SiMeCl3 adsorbed on bare CoSi2(111), ending in a Si-Co-Si trilayer, coverage 0.91 per nm², intact by r²SCAN+rVV10 (remark: at best metastable, as a reacted form is lower in r2SCAN+rVV10) => d_min(Cl_ads···Si_surf), nonbonded 3.81 Å, largest-magnitude change in Si-Cl bond length on adsorption (signed) 0.006 Å, largest-magnitude change in Si-C bond length on adsorption (signed) -0.003 Å, largest-magnitude change in C-H bond length on adsorption (signed) 0.002 Å
substitutional Pt at a top-layer Al site of the Al-terminated γ-TiAl(110) surface, indices of the four-atom cell by rev-vdW-DF2 (remark: this method missed its lab check on pure metals) => substitution energy of Pt for Al relative to bulk Pt and bulk Al -1.06 eV, seg. energy (ref. like site at depth 5.5 Å, negative favors this site) 0.14 eV